Q: What does r2SCAN+rVV10 + harmonic transition-state theory on rescaled r2SCAN geometries and vibrations give for I hopping between interstitial positions in cubic NiAl (nickel monoaluminide) [No. 221] (resting configuration: I substitutes for Al and expels it, in I2 gas at 1 bar, ideal dilute solution without compound formation) (remark: not checked against measurements; the lowest interstitial has a host atom off its site, which may take a high barrier to reach; the small cell strains the interstitial, raising its energy; the small cell strains the saddle, raising its energy; one saddle of the network is mostly a move of host atoms, with an assumed prefactor; reaching this path from the most stable site may cost more)?
A: The log10 P (permeability in atoms/m/s, T = 100 °C) is -124.6, the log10 P (permeability in atoms/m/s, T = 400 °C) is -61.2 and the log10 P (permeability in atoms/m/s, T = 800 °C) is -31.8.